Crystal & System & Method & a$_{iso}$(¹⁴N) [MHz] & Axial part b of the ¹⁴N hyperfine interaction (A∥ = a$_{iso}$ + 2b) [MHz] & ¹⁴N quadrupole coupling constant e²qQ/h [MHz] & N↑ − N↓ in the atom's Voronoi cell [electrons] \\
\hline
aluminium nitride & Zr substituting for Al, charge -1, spin 1, about C3v symmetry, nucleus: N with 4 Al at 1.92 to 1.93 Å and 1 Zr at 2.66 Å, 2.66 Å from the atom with the most spin & PBEsol on HSE06 geometries & -0.99 & -0.61 & 0.80 & 0.068 \\